Q: What does PBE0-D3(BJ)//ωB97X-D3(BJ) give for dissociative ionization of gas-phase NbO₂Br by electron impact to give NbOBr⁺ + O + 2e⁻ (remark: not checked against measurements)?
A: The thermochemical threshold energy at 0 K is 14.34 eV.

Task: estimate the PBEsol result for LaScO₃ perovskite (stress-free, space group Pnma) (remark: not checked against measurements).
Answer: lowest zone-center optical phonon (20-atom cell, no LO-TO splitting) 90 cm-1 and highest zone-center optical phonon (20-atom cell, no LO-TO splitting) 660 cm-1

Task: estimate the transition-state theory on rev-vdW-DF2//r²SCAN+rVV10 result for the reaction GeH4(g) → GeH3* + H* (dissociative adsorption) at the two atoms of one dimer (bare Si and bare Si) on otherwise Br-covered Si(001)-2×1 (2.36 nm² cell) (remark: r2SCAN+rVV10 missed its lab check on barriers).
Answer: log10 of the rate constant of crossing the barrier in s⁻¹ (from the adsorbed state, 800 °C) 11.3 and log10 of the rate constant of crossing the barrier in s⁻¹ (from the adsorbed state, 1000 °C) 11.5

Task: estimate the HSE06 on r²SCAN geometries result for a Zn atom (bonded to 4 O at 1.98 to 2.08 Å) in amorphous InGaZnO_x (In/Ga/Zn molar ratio 1/1/4) (defect-free, quenched sample 1) (remark: such values missed their lab check; a learned potential made the glass).
Answer: quadrupole coupling C_Q of ⁶⁷Zn 36.5 MHz

Task: estimate the ωB97M-V//r²SCAN+rVV10 result for atomic O adsorbed on hydroxylated wurtzite ZnO(10-10), with 3.0 terminal OH, 3.0 bridging OH and 3.0 H2O per nm² (coverage 0.75 per nm²) (remark: not checked against measurements; at best metastable, as a reacted form is lower in r2SCAN+rVV10; a bond of the surface opens).
Answer: adsorption energy (negative if bound) -1.64 eV and adsorption energy (against half a free O2 molecule) 1.03 eV

Q: What does HSE06 on r²SCAN+rVV10 geometries give for Ca-Ti co-doped wurtzite GaN with 8.33% Ca and 8.33% Ti on the cation sites (stress-free, one quasi-random Ga40Ca4Ti4N48 cell) (remark: this method missed its lab check)?
A: The calculated band gap (counting any defect levels) is 2.98 eV.

Q: What does r²SCAN ΔSCF on r²SCAN+rVV10 geometries give for an N atom (bonded to O and N, and to Si and Ti of the surface) of intact adsorbed N2O on clean C54-TiSi₂(001) slab (coverage 0.64 per nm²) (remark: not checked against measurements; the thin slab distorts; the surface is metastable, as it has a lower form; at best metastable, as a reacted form is lower)?
A: The core-level N 1s binding-energy shift (relative to N bonded to N and O in gaseous N2O, after adding the adsorbate-free surface's work function) is -8.88 eV, the initial-state part of the N 1s shift (relative to N bonded to N and O in gaseous N2O, after adding the adsorbate-free surface's work function) is -3.61 eV and the final-state (screening) part of the N 1s shift (relative to N bonded to N and O in gaseous N2O, after adding the adsorbate-free surface's work function) is -5.27 eV.

Q: What does ωB97M-V//r²SCAN+rVV10 give for C₂H₆ on AlN(0001) with 75% of top Al sites capped by NH₂ and 25% by NH₃ (coverage 1.00 per nm², intact) (remark: not checked against measurements; the slab has an unscreened polarization field)?
A: The adsorption energy (negative if bound) is -0.23 eV.